Within DFT-r2SCAN, a Zn atom (bonded to 4 O; 3.52 Å from the defect) at interstitial H (charge -1; as H on metal; nearest metals Ga at 1.6 Å, In at 2.1 Å, Zn at 2.6 Å, Zn at 3.2 Å and Zn at 3.3 Å) in amorphous phase of InGaZnO4 (3 K/ps quench) (remark: such values missed their lab check; a learned potential made the glass; usually not the lowest form at this charge; includes a lasting rearrangement of the glass) is found to have a quadrupole coupling C_Q of ⁶⁷Zn of -22.1 MHz and a field-gradient asymmetry η of 0.44.